Calculated properties

Q: What does r2SCAN with HSE06's opening give for a-SiO2/largely crystalline HfO2 with a mixed BO_x–TmO_x layer (75% B, 25% Tm) (remark: a learned potential made the glass; 4f levels left out)?
A: The theoretical slab energy gap (Ec − Ev) is 5.014 eV.

Q: What does HSE06 with r2SCAN's spin-orbit shift give for MoSSe on WS2?
A: The theoretical bandgap of the bottom layer is 2.044 eV and the theoretical bandgap of the top layer is 1.938 eV.